First-principles data

Task: estimate the r2SCAN meta-GGA result for Sc6C2S [P-31m].
Answer: average Sc Bader charge 1.08 e, average C Bader charge -2.37 e and average S Bader charge -1.76 e